Calculated properties

Crystal; Space group; System; Theory; Remark; Result
ThIrBi; -; (110) film, about 7 Å thick, with Sc for the outermost Th; DFT (PBEsol); -; DOS within ~0.2 eV of E_F 0.938 states/eV per atom
BeP2; C2/c, monoclinic; phosphorus-site lithium (LiP) (site 4 of 5), 1-in-32 replacement; vdW-DF3-opt1; doubtful: it includes the strain energy of another functional's geometry; ΔE_sub 1.85 eV
Hf3Co2Ni2Si5; Pmm2; neutral Hf vacancy (site 2 of 2), 24-atom cell; r2SCAN meta-GGA; -; "mean outward relaxation of the nearest neighbours around the defect -0.240 Å; largest displacement magnitude among host-lattice atoms 0.963 Å"
TaSi2C3; Cm, monoclinic; tantalum-site hafnium (HfTa) (site 2 of 2), 1-in-6 replacement; OFR2; doubtful: it includes the strain energy of another functional's geometry; ΔE_sub -0.85 eV